First-principles data

* a-HfO2 with an OH site density of 6.7 sites/nm², reaction [C4H10O3Si]H* + Hf(NMe2)4 → [C4H10O3Si]Hf(NMe2)3* + HNMe2 (Hf(NMe2)4 = tetrakis(dimethylamido)hafnium) at a full inhibitor layer of butyltrihydroxysilane (bound by Si(nBu)(OH)3 + OH* → SiC4H11O3* + H2O; 4.2 per nm²), less one molecule per cell,, 1.19 nm² supercell, gas pressure 10 Pa: transition-state theory on HSE06-D3(BJ)//r2SCAN+rVV10 (remark: not checked against measurements; one patch of a glass that a learned potential made; the reference layer relaxed to a lower form; with estimated vibrations) Ea(from adsorbed state, 250 °C) in the Arrhenius rate law 0.14 eV, log10[k(250 °C)/s⁻¹] for the adsorbed precursor state reacting 9.0, log10 kr (reverse reaction, kr in s⁻¹) at 250 °C 7.3, log10 of the reaction probability at 250 °C -1.8
* β-Si3N4(0001) with Cl and NH coverages of 6.0 and 6.0 nm⁻², reaction HfCl4 → HfCl4 (which only trades Cl with the surface, and is left with no bond to it), 1.50 nm² supercell, gas pressure 10 Pa: transition-state theory on optB88-vdW//r2SCAN+rVV10 (remark: r2SCAN+rVV10 missed its lab check on sticking probabilities) Ea(from adsorbed state, 250 °C) in the Arrhenius rate law 1.57 eV, log10[k(250 °C)/s⁻¹] for the adsorbed precursor state reacting -3.3, log10 of the gross forward rate per site in s⁻¹ at 250 °C, not corrected for the reverse reaction -12.1
* clean Ru(0001) surface, reaction C2F3O2* + H2O → CF3COOH + OH* at a full inhibitor layer of CF3COOH (bound by CF3COOH → C2O2F3* + ½ H2; 6.3 per nm²), 1.57 nm² supercell, gas pressure 10 Pa: transition-state theory on r2SCAN+rVV10 (remark: this method missed its lab check on layers' densities and losses) Ea(from adsorbed state, 250 °C) in the Arrhenius rate law 1.19 eV, log10 of the frequency factor for reaction of the adsorbed molecule in s⁻¹ at 250 °C 13.0, log10[k(250 °C)/s⁻¹] for the adsorbed precursor state reacting 1.6, log10 kr (reverse reaction, kr in s⁻¹) at 250 °C 11.6, log10 of the reaction probability at 250 °C -3.9
* bare TiN(100) slab, reaction MoCl5 → MoCl4* + Cl* at a full inhibitor layer of benzaldehyde (bound by benzaldehyde → benzaldehyde*; 2.2 per nm²), less one molecule per cell,, 1.78 nm² supercell, gas pressure 10 Pa: transition-state theory on optB88-vdW//r2SCAN+rVV10 (remark: not checked against measurements; an unconfirmed saddle; its electronic state is in doubt; other bonds change too; the inhibitors move aside, over an unknown barrier; with estimated vibrations) Ea(from adsorbed state, 400 °C) in the Arrhenius rate law 0.72 eV, log10[k(400 °C)/s⁻¹] for the adsorbed precursor state reacting 7.8, log10 kr (reverse reaction, kr in s⁻¹) at 400 °C 7.1, log10 of the gross forward rate per site in s⁻¹ at 400 °C, not corrected for the reverse reaction 4.1